bare TiN(100), reaction Mo(CO)6 → Mo(CO)5* + CO* at a full inhibitor layer of butanal (bound by butanal → C4H7O* + ½ H2; 5.6 per nm²), 1.78 nm² cell | optB88-vdW//r²SCAN+rVV10 (remark: not checked against measurements) | reaction energy to the adsorbed products, relative to the separated reactants 1.27 eV
amorphous WO$_{3}$ surface bearing 4.1 OH groups per square nanometer, a model of the native oxide on W metal, reaction Ru(EtCp)(dmpd) → C14H19Ru* + H* (by C-H scission; Ru(EtCp)(dmpd) = (2,4-dimethylpentadienyl)(ethylcyclopentadienyl)ruthenium), supercell area of 1.46 nm² | optB88-vdW//r²SCAN+rVV10 (remark: r2SCAN+rVV10 missed its lab check on barriers; from a constrained structure, not a true saddle; one patch of a glass that a learned potential made) | energy barrier with respect to the adsorbed state 2.07 eV | transition-state energy relative to the separated reactants 0.87 eV
hydroxylated monoclinic ZrO2(-111), with 4.5 bridging OH per nm², reaction Ru(acac)2(CO)2 → RuC12H14O6* (in which its C bonds to the surface's O; Ru(acac)2(CO)2 = bis(acetylacetonato)dicarbonylruthenium), 1.33 nm² cell | r²SCAN+rVV10 (remark: this method missed its lab check on barriers; the saddle may be that of another motion) | transition-state energy relative to the separated reactants 0.61 eV
H-terminated Si$_{0.5}$Ge$_{0.5}$(100)-(2×1) (one H per dimer atom), reaction Ge-H* + MoF6 → Ge-MoF5* + HF, supercell area of 1.22 nm² | HSE06-D3(BJ)//r²SCAN+rVV10 (remark: r2SCAN+rVV10 missed its lab check on barriers; a higher saddle may lie on the way; an electron probably moves on adsorption; its electronic state is in doubt; one random arrangement of the alloy; the path was followed in a higher electronic state) | energy barrier with respect to the adsorbed state 1.43 eV
wurtzite CoO(0001) with 5.7 bridging OH per nm² (a model of native cobalt oxide), reaction O-[C6H11]* + Ru(EtCp)2 → O-Ru(EtCp)* + [C6H11]EtCp* (Ru(EtCp)2 = bis(ethylcyclopentadienyl)ruthenium) at a full inhibitor layer of 3-hexyne (bound by hexyne + H* → C6H11*; 2.8 per nm²), less one molecule per cell,, A = 1.40 nm², P = 10 Pa | transition-state theory on optB88-vdW//r²SCAN+rVV10 (remark: not checked against measurements; a higher saddle may lie on the way; an unconfirmed saddle; this method nearly closes the oxide's gap; with estimated vibrations) | log10 of the first-order rate constant for reaction of the adsorbed species, in s⁻¹, at 250 °C -17.6
amorphous Si3N4 with 4.3 NH2 and 4.3 NH per nm², carrying the product of Ru(PhEt)(Et-chd) → Ru(PhEt)* + Et-chd, reaction Ru(PhEt)* + H2 → RuH(PhEt·H)*, supercell area of 1.16 nm² | r²SCAN+rVV10 (remark: not checked against measurements; its edge-sharing tetrahedra may be unusually reactive; one patch of a glass that a learned potential made; the path runs on past a lower product; the precursor's own reaction is doubtful; the reference surface relaxed to a lower form; the slab has a lower form; the surface rearranged as it relaxed) | reaction energy to the adsorbed products, relative to the separated reactants -1.05 eV
bare cubic TaN(100), distorted, reaction HfCpCl3 → C5H4Cl3Hf* + H* (by C-H scission, on the surface's metal atoms; HfCpCl3 = trichloro(cyclopentadienyl)hafnium), supercell area of 1.54 nm² | rev-vdW-DF2//r²SCAN+rVV10 (remark: not checked against measurements; a structure isn't fully relaxed; its electronic state is in doubt; the ideal slab's distortion is peculiar to this cell) | reaction energy to the adsorbed products, relative to the separated reactants -3.48 eV
amorphous SiO$_{2}$ film surface with an areal OH density of 4.1/nm², reaction O-[C3H9Si]* + GaCl3 → O-GaCl2* + [C3H9Si]Cl at a full inhibitor layer of (dimethylamino)trimethylsilane (bound by SiMe3(NMe2) + H* → SiC3H9* + C2H7N; 2.8 per nm²), less one molecule per cell,, A = 1.45 nm², P = 10 Pa | transition-state theory on ωB97M-V//r²SCAN+rVV10 (remark: not checked against measurements; one patch of a glass that a learned potential made; the slab has a lower form; with estimated vibrations) | base-10 logarithm of the per-site net rate in s⁻¹ at 150 °C, assuming no competing reactions -5.5 | base-10 logarithm of the per-site net rate in s⁻¹ at 250 °C, assuming no competing reactions -4.4 | base-10 logarithm of the per-site net rate in s⁻¹ at 350 °C, assuming no competing reactions -3.8
rutile SnO$_{2}$(110) terminated by 4.7 terminal and 4.7 bridging OH groups per nm², tetrakis(dimethylamido)hafnium adsorbed on a full inhibitor layer of (dimethylamino)trimethylsilane (bound by SiMe3(NMe2) + H* → SiC3H9* + C2H7N; 2.3 per nm²), less one molecule per cell,, supercell area of 1.29 nm² | rev-vdW-DF2//r²SCAN+rVV10 (remark: not checked against measurements; sensitive to the slab's thickness) | adsorption energy for molecular (undissociated) adsorption, negative if favorable -1.00 eV
Cu(110) (clean surface), HfCl4 adsorbed on a full inhibitor layer of butanethiol (bound by BuSH → C4H9S* + ½ H2; 5.6 per nm²), supercell area of 1.08 nm² | r²SCAN+rVV10 (remark: not checked against measurements) | adsorption energy for molecular (undissociated) adsorption, negative if favorable -0.33 eV
bare WC(0001) with W termination, reaction Ru(tmm)(CO)3 → Ru(tmm)(CO)2* + CO* (Ru(tmm)(CO)3 = tricarbonyl(trimethylenemethane)ruthenium) at a full inhibitor layer of aniline (bound by aniline → C6H6N* + ½ H2; 3.4 per nm²), less one molecule per cell,, A = 0.88 nm², P = 10 Pa | transition-state theory on optB88-vdW//r²SCAN+rVV10 (remark: not checked against measurements; a higher saddle may lie on the way; a spectator ligand has slipped on or left its metal; the layer has a lower form; with estimated vibrations) | log10 of the first-order rate constant for reaction of the adsorbed species, in s⁻¹, at 250 °C 8.1
GaN(0001) with every outermost Ga atom capped, 75% by OH and 25% by H$_{2}$O, reaction O-H* + MoO2Cl2 → O-MoOCl2(OH)*, A = 1.05 nm², P = 10 Pa | transition-state theory on r²SCAN+rVV10 (remark: this method missed its lab check on sticking probabilities; includes a rearrangement of the surface; other bonds change too; the polar slab has an unscreened field; the slab has a lower form; with estimated vibrations) | log10 of the pre-exponential factor for the reaction from the adsorbed state in s⁻¹ at 250 °C 12.6 | log10 of the first-order rate constant for reaction of the adsorbed species, in s⁻¹, at 250 °C 4.7
W(110) (clean surface), Mo(C6H6)2 adsorbed on a full inhibitor layer of aniline (bound by aniline → C6H6N* + ½ H2; 2.7 per nm²), supercell area of 1.48 nm² | rev-vdW-DF2//r²SCAN+rVV10 (remark: not checked against measurements; a structure isn't fully relaxed) | adsorption energy for molecular (undissociated) adsorption, negative if favorable -0.67 eV
amorphous HfO$_{2}$ film surface with an areal OH density of 6.7/nm², tetrakis(dimethylamido)hafnium adsorbed on a full inhibitor layer of (3-aminopropyl)triethoxysilane (bound by APTES + H* → SiC7H18NO2* + C2H6O; 1.7 per nm²), less one molecule per cell,, A = 1.19 nm², P = 10 Pa | transition-state theory on rev-vdW-DF2//r²SCAN+rVV10 (remark: not checked against measurements; one patch of a glass that a learned potential made; the reference layer relaxed to a lower form; with estimated vibrations) | log10 of the equilibrium fractional coverage by the intact molecule at 250 °C, ignoring reactions -6.9
Ru(10-10) (clean surface), reaction Ru(EtCp)2 → Ru(EtCp)* + EtCp* (Ru(EtCp)2 = bis(ethylcyclopentadienyl)ruthenium) at a full inhibitor layer of aniline (bound by aniline → C6H6N* + ½ H2; 3.3 per nm²), A = 0.92 nm², P = 10 Pa | transition-state theory on optB88-vdW//r²SCAN+rVV10 (remark: not checked against measurements; crowded by its periodic images; from a constrained structure, not a true saddle; its electronic state is in doubt; r2SCAN+rVV10's magnetism here may be an artefact; the final products' energy is unknown; the inhibitors move aside, over an unknown barrier; with estimated vibrations) | base-10 logarithm of the per-site net rate in s⁻¹ at 150 °C, assuming no competing reactions -52.9 | base-10 logarithm of the per-site net rate in s⁻¹ at 250 °C, assuming no competing reactions -42.8 | base-10 logarithm of the per-site net rate in s⁻¹ at 350 °C, assuming no competing reactions -36.0
hydroxylated wurtzite ZnO(0001), with 5.6 bridging OH per nm², reaction MoCl5 → MoCl4* + Cl* at a full inhibitor layer of aniline (bound by aniline + OH* → C6H6N* + H2O; 4.9 per nm²), 1.44 nm² cell | rev-vdW-DF2//r²SCAN+rVV10 (remark: not checked against measurements; a structure isn't fully relaxed; from a constrained structure, not a true saddle; the adsorbed precursor is ionized, so this holds only at about one per cell; the polar slab has an unscreened field) | energy barrier with respect to the adsorbed state 7.08 eV
bare Rh(111), tricarbonyl(trimethylenemethane)ruthenium adsorbed on a full inhibitor layer of aniline (bound by aniline → C6H6N* + ½ H2; 3.0 per nm²), less one molecule per cell,, 0.99 nm² cell, gas at 10 Pa | transition-state theory on rev-vdW-DF2//r²SCAN+rVV10 (remark: not checked against measurements; its electronic state is in doubt; r2SCAN+rVV10's magnetism here may be an artefact; with estimated vibrations) | log10 of the equilibrium fractional coverage by the intact molecule at 250 °C, ignoring reactions -8.3
Mo(110) (clean surface), reaction MoF6 → MoF4* + F* + F* at a full inhibitor layer of aniline (bound by aniline → C6H6N* + ½ H2; 2.6 per nm²), less one molecule per cell,, supercell area of 1.54 nm² | rev-vdW-DF2//r²SCAN+rVV10 (remark: not checked against measurements) | reaction energy to the adsorbed products, relative to the separated reactants -3.64 eV
amorphous Al$_{2}$O$_{3}$ (7.2 OH per nm²) after chemisorption of Mo(PhEt)2 as O-Mo(PhEt)(PhEt·H)* at O-H* sites, with no ligand released, reaction Mo(PhEt)(PhEt·H)* + H2 → Mo(PhEt·H)(H2)* + PhEt, A = 2.22 nm², P = 10 Pa | transition-state theory on ωB97M-V//r²SCAN+rVV10 (remark: not checked against measurements; a lower path may exist; one patch of a glass that a learned potential made; the adsorbed product is no minimum; the slab has a lower form; with estimated vibrations) | base-10 logarithm of the per-site net rate in s⁻¹ at 150 °C, assuming no competing reactions -18.2 | base-10 logarithm of the per-site net rate in s⁻¹ at 250 °C, assuming no competing reactions -13.0 | base-10 logarithm of the per-site net rate in s⁻¹ at 350 °C, assuming no competing reactions -9.6 | base-10 logarithm of the per-site net rate in s⁻¹ at 450 °C, assuming no competing reactions -7.1
amorphous MoO3 with 4.1 OH per nm² (a model of molybdenum's native oxide), reaction O-H* + Hf(NMe2)4 → O-Hf(NMe2)3* + HNMe2 (Hf(NMe2)4 = tetrakis(dimethylamido)hafnium) at a full inhibitor layer of butylphosphonic acid (bound by BuPO3H2 + OH* → PC4H10O3* + H2O; 3.4 per nm²), less one molecule per cell,, 1.46 nm² cell | rev-vdW-DF2//r²SCAN+rVV10 (remark: not checked against measurements; a structure isn't fully relaxed; one patch of a glass that a learned potential made; the reference layer relaxed to a lower form) | E(separated products) − E(separated reactants) -1.56 eV
Co(0001) (clean surface), reaction C2H3O2* + H2O → AcOH + OH* at a full inhibitor layer of acetic acid (bound by AcOH → C2H3O2* + ½ H2; 6.8 per nm²), supercell area of 1.47 nm² | rev-vdW-DF2//r²SCAN+rVV10 (remark: r2SCAN+rVV10 missed its lab check on layers' densities and losses; other bonds change too) | E(separated products) − E(separated reactants) 0.03 eV
amorphous Ta$_{2}$O$_{5}$ film surface with an areal OH density of 4.7/nm², reaction Mo(MeCp)(CO)2(NO) → Mo(CO)2(NO)* + MeCp* (Mo(MeCp)(CO)2(NO) = dicarbonyl(methylcyclopentadienyl)(nitrosyl)molybdenum), supercell area of 1.27 nm² | HSE06-D3(BJ)//r²SCAN+rVV10 (remark: r2SCAN+rVV10 missed its lab check on barriers; one patch of a glass that a learned potential made; the saddle may be that of another motion; the slab has a lower form) | energy barrier with respect to the adsorbed state 1.97 eV | transition-state energy relative to the separated reactants 0.45 eV
Cu2O(100) with 5.6 bridging OH per nm² (a model of copper's native oxide), carrying the product of Mo(cht)(CO)3 → Mo(cht)(CO)2* + CO, reaction Mo(cht)(CO)2* + H2 → Mo(cht)(CO)(H2)* + CO, 1.43 nm² cell | HSE06-D3(BJ)//r²SCAN+rVV10 (remark: not checked against measurements) | reaction energy to the adsorbed products, relative to the separated reactants 1.16 eV | E(separated products) − E(separated reactants) 1.32 eV | desorption energy of the gaseous by-product 0.17 eV